First-principles data

Compound  Symmetry  Functional  Remark  Result
HAsTe₃  #148  PBE+D3  -  lowest optical phonon at the zone centre (negative if imaginary) -621.2 cm⁻¹
ordered Mg₀.₅Zn₀.₅S₀.₇₅Se₀.₂₅  #156  DFT (PBEsol)  -  mean electron effective mass 0.18 electron masses
ScSb2FeO6  R3m  WC  -  theoretical band gap 0.85 eV
delta1-MoN  -  PET-MAD-S 1.6 (machine-learned potential)  doubtful: it includes the strain energy of another functional's geometry  energy relative to the P63mc structure 96.02 meV/atom